Si-terminated CaF2-type NiSi₂(111) with randomly deposited, annealed C at a coverage of 8.0 atoms nm⁻², mean over 2 realizations, cleaved with the outermost layer 0.78 Å above the underlying (Ni) layer, in-plane cell area 151 Å² | r²SCAN | mean Ni-C bond length between added atoms and the substrate: 2.10 Å | mean Si-C bond length between added atoms and the substrate: 1.87 Å